Calculated properties

ordered Hf0.5Zr0.5N [Pmmn]
functional: PET-OMat-S (machine-learned potential)
V/N: 11.9 Å^3/atom